We ran PBE0-D3(BJ)/SMD//B3LYP-D4 on hydrolytic cleavage of the germanium–oxygen bond of the GeO2 model compound Ge(OH)2F-OGe(OH)3 by H2O in an aqueous medium (neat H₂O, associative path, 3 added explicit H₂O) (remark: this method missed its lab check) and found that its ΔG(isolated reactants → Ge–O cleavage TS4) at 25 °C is 16.7 kJ mol⁻¹ and its Gibbs energy ΔG of the post-reactive complex relative to the reactants at infinite separation (25 °C) is 2.4 kJ mol⁻¹.
We ran ωB97M-V/SMD//B3LYP-D4 on the second transition state in the aqueous cleavage of the Si-C bond of Si(OH)3-CH(SiH3)2 (a cluster model of SiC or SiCO) by water (3 further explicit waters, in pure water, associative path; at this point: Si-C breaks and 3 H transfers) and found that its WBI(Si–C_leaving) is 0.16, its charge of the central Si in Knizia's intrinsic atomic orbital scheme is 1.90 e and its IAO partial charge of the leaving carbon atom is -1.39 e.
When the jump of one host Si atom into a neighboring Si vacancy in WSi2 [I4/mmm] (2.63 Å jump with fractional vector -0.5, -0.5, -0.17) is calculated with r2SCAN + a wind-force scattering model (remark: this method missed its lab check; the scattering model may not suit this case; the calculated sign isn't robust; its sign is often wrong in transition metals), the electromigration wind-force coefficient K, Z*_wind × ρ, with j parallel to the jump vector (negative = force in the direction of electron flow) is 1 uOhm cm, the product of resistivity and wind effective charge number, K, current along the c axis (negative if the atom is pushed with the electrons) is 48 uOhm cm and the electron wind force coefficient K, ρZ*_wind, for I ⊥ c axis (negative if the atom is driven along the electron flow) is -15 uOhm cm.
When the gas-phase reaction AlHMe2 + NH3 → AlMe2(NH2) + H2 is calculated with transition-state theory on r2SCAN-D4//PBE0-D3(BJ) (remark: not checked against measurements; the barrier from the reactants' complex may be much higher), the log10 of the effective first-order rate constant in s⁻¹ for 100 Pa of coreactant at 200 °C is 4.2, the log10 of the effective first-order rate constant in s⁻¹ for 100 Pa of coreactant at 300 °C is 3.9 and the log10 of the effective first-order rate constant in s⁻¹ for 100 Pa of coreactant at 400 °C is 3.8.
When S occupying a Si site at the coincidence-site-lattice Σ5 (210)[001] symmetric tilt boundary in fluorite NiSi2 (one segregated atom for every 1.30 nm² of boundary) is calculated with RPBE (remark: not checked against measurements), the energy of the solute at its most stable segregation site minus that on a substitutional site in bulk NiSi2 is -0.88 eV.
When F on O's site in amorphous In-Ga oxide (In:Ga = 1:5) (mean over 3 sites with 3 Ga around the defect's anion, Fermi level at the conduction band minimum, against ½F2 and ½O2) is calculated with HSE06 (remark: a learned potential made the glass; not checked against measurements; some of its traps are shallow in r2SCAN, and may ionise in a larger cell), the defect formation energy, q = -1 is 0.56 eV.
We ran r2SCAN+rVV10 on regular Si-Si bonding site near the interface of Si(001) with SiO2 (0.2 Å into the amorphous SiO2 from interface 2, total charge 0, reaction: Si-Si + HF → Si-F + H-Si) (remark: one path at one site in one model; not checked against measurements) and found that its energy barrier from the initial state to the transition state is 0.86 eV, its reverse reaction barrier is 2.11 eV and its energy difference between final and initial states, E_f − E_i is -1.26 eV.
When the 4-cation-layer free-standing (111) slab of cubic P-43m HfO2 (clean slab with symmetry constraints) is calculated with r2SCAN+rVV10 (remark: not checked against measurements; keeps its phase only while its symmetry is held), the layer-averaged bond length for cation layer 1 (layer 1 at the face with the higher vacuum level) is 2.168 Å, the layer-averaged bond length for cation layer 2 (layer 1 at the face with the higher vacuum level) is 2.163 Å, the layer-averaged bond length for cation layer 3 (layer 1 at the face with the higher vacuum level) is 2.164 Å and the layer-averaged bond length for cation layer 4 (layer 1 at the face with the higher vacuum level) is 2.170 Å.
We ran HSE06 on a vacancy of Al next to a vacancy of O in alpha-Al2O3 [R-3c] (in its lowest form at each charge) (remark: not checked against measurements) and found that its minimum principal component of the elastic dipole tensor, charge state -1, Fermi level at the valence band maximum (positive for expansion) is 2.3 eV, its intermediate principal value of the elastic dipole tensor (positive = expansive) for charge state -1, Fermi level at the VBM is 5.8 eV and its most positive principal value of the elastic dipole tensor for charge state -1, Fermi level pinned at the VBM (positive for an expansive defect) is 13.9 eV.
We ran HSE06 ΔSCF on r2SCAN geometries on S on Ge's site next to interstitial H in diamond-cubic Ge [Fd-3m] (at the measured lattice, charge +1, atom: Ge with 1 S at 2.39 Å and 3 Ge at 2.43 to 2.47 Å, 2.4 Å from the defect) (remark: such values missed their lab check; one k-point can split like atoms by about 0.3 eV) and found that its ΔE_B(Ge 2p) relative to the perfect crystal is 0.81 eV.
We ran HSE06 on Y incorporated on the Ge sublattice in alpha-GeTe and found that its closest yttrium–tellurium distance, charge state +1 is 3.03 Å and its off-center distance of the Y dopant, charge state +1 is 0.33 Å.
When the reaction H* + H* → H2(g) (recombinative desorption) at two bonded surface atoms (Ga-H and N-H) on otherwise bare GaN (10-10) face strained −3.0% parallel to the surface (1.24 nm² surface cell) is calculated with rev-vdW-DF2//r2SCAN+rVV10 (remark: r2SCAN+rVV10 missed its lab check on barriers), the energy barrier is 2.49 eV and the E_b,rev referenced to the adsorbed products is 0.80 eV.
When a Ga atom (with a share of the trapped electrons; neighbours O at 1.89, 1.92 and 2.08 Å; nearest metal Ga at 2.54 Å; 1.28 Å from the defect) at an O vacancy holding one H (charge -1; as H on metal; the missing O was bonded to 3 Ga; nearest metals Ga at 1.3 Å, Ga at 1.6 Å, Ga at 2.6 Å, Ga at 3.5 Å and Ga at 3.5 Å) in amorphous form of Ga2O3 is calculated with r2SCAN (remark: such values missed their lab check; a learned potential made the glass; metals trap two of the electrons, and in HSE06 such forms are almost never as stable as charge +1), the ⁷¹Ga quadrupole coupling constant (C_Q) is -33.3 MHz and the EFG asymmetry parameter η is 0.76.
When a Ga atom (in C2H6Ga; bonded to 2 C, and to O of the surface) of reacted GaMe3 (split into C2H6Ga (on O) and CH3 (on Si)) on dehydrated amorphous SiO2 surface exposing strained silicon atoms and bearing 1.4 free OH groups per square nanometer (areal coverage of 0.69 per square nanometer) is calculated with PBEsol ΔSCF on r2SCAN+rVV10 geometries (remark: its lab check passed, but had no case like this; one small patch, and a learned potential made the glass; the surface is metastable, as it has a lower form; its calibration, in a metal, may not carry over; other products may be lower), the Ga 2p3/2 XPS peak position on a binding-energy scale zeroed at the adsorbate-free surface's vacuum level and calibrated with one measured line is 1123.50 eV.
We ran CCSD(T) with measured sublimation enthalpies on the reaction Mo(CH2CHCH2)Cp(CO)2(g) + 3/2 (CH3)2NNH2(g) → Mo(s) + 13/6 CH3CHCH2(g) + 3/2 CH3NCH2(g) + 3/2 HCN(g) + 2 CO(g) and found that its ΔH(298 K) of reaction is 1.51 eV.
When the gas-phase dissociation ZnMeI⁺ → ZnI⁺ + CH3 is calculated with ωB97M-V//ωB97X-D3(BJ) (remark: not checked against measurements), the ΔE of dissociation at 0 K is 2.10 eV.